Calculated properties

Formula  Case  Functional  Remark  Result
clean Si(100)-p(2×2) (buckled dimers) + 10.2 Cl/nm²  one impact of a neutral 15 eV Ar atom, at normal incidence, aiming point 0.1 Å from the highest-lying atom (Cl), impact line 0.10 Å from Cl 1.0 Å higher than the top and 1.68 Å from Si at the top, slab temperature 0 K, depths taken below the host's highest atom, negative above it  r2SCAN molecular dynamics  one trajectory, not a mean  kinetic energy of the slab (at 611.2 fs) 3.44 eV
tetragonal α-cristobalite SiO2(101) with single silanols (4.9 per square nanometre) and 4.9 added HCl per square nanometre  one impact of a neutral 25 eV Ar atom, along the normal, straight-in line passing 1.69 Å from H (z = +0.7 Å) and 1.79 Å from O (z = 0), z from the top, slab at 0 K, depth convention positive below the host's highest atom  r2SCAN molecular dynamics  one trajectory, not a mean  kinetic energy of the slab (at 1.2 fs) 0.00 eV; kinetic energy of the slab (at 7.1 fs) 0.00 eV; kinetic energy of the slab (at 13 fs) 0.00 eV; kinetic energy of the slab (at 18.9 fs) 0.01 eV; kinetic energy of the slab (at 24.9 fs) 0.05 eV; kinetic energy of the slab (at 30.9 fs) 0.11 eV